DFT results

We ran a mean-field microkinetic model on RPBE//rev-vdW-DF2 (worse than guessing on published processes) on thermal ALD of PtSi on Si-terminated PtSi(011) (axes b < a < c) from Pt(CH3)3Cp, then SiH4 (doses: 10 Pa for 2 s then 100 Pa for 10 s, with 5 s purges) (remark: this model missed its lab check; the model has no sink for the precursor's carbon, so any that stays limits growth; saturation is unsure, as dense layers rebuild the surface; no growth of PtSi; that may be false, as this functional puts deposition too far uphill) and found that its net Pt atom uptake per ALD cycle at 100 °C is 0.00 atoms/nm², its net Si atom uptake per ALD cycle at 100 °C is 0.00 atoms/nm², its net Pt atom uptake per ALD cycle at 200 °C is 0.00 atoms/nm², its net Si atom uptake per ALD cycle at 200 °C is 0.00 atoms/nm², its net Pt atom uptake per ALD cycle at 300 °C is 0.00 atoms/nm² and its net Si atom uptake per ALD cycle at 300 °C is 0.00 atoms/nm².